4H-SiC (P63mc), Si on C's site next to vanadium (V, which isn't a vacancy) on Si's site, 4H polytype, charge -1, spin 1, on the quasi-cubic site of C and the quasi-cubic site of Si, about C3v symmetry, nucleus: V with 4 C at 2.00 to 2.42 Å and 4 Si at 2.28 to 2.65 Å, part of the defect and with the most spin
functional: PBEsol on HSE06 geometries
remark: not checked against measurements
quadrupole coupling eQVzz/h of ⁵¹V: 1.64 MHz